[HSE06 hybrid DFT] CdGaSbSe [R3m]: lowest optical phonon at the zone centre (negative if imaginary) = 42.77 cm⁻¹